DFT results

At the r2SCAN level, an O atom (bonded to 1 In, 1 Ga and 1 Zn; 3.47 Å from the defect) at interstitial H (charge -1; as H on metal; nearest metals In at 1.8 Å, Ga at 2.7 Å, Zn at 2.8 Å, Ga at 3.1 Å and In at 3.3 Å) in underdense amorphous InGaZnO₄ of density 4.75 g/cm³ (remark: not checked against measurements; a learned potential made the glass; usually not the lowest form at this charge; without the cell's charged background, about 0.2 eV higher per unit of positive charge; with the core hole its sign may differ) shows a ΔEB(O 1s, initial state) with respect to the pristine-film O average of 0.31 eV and an initial-state chemical shift of the O 1s XPS binding energy from the same atom's defect-free value of 0.10 eV.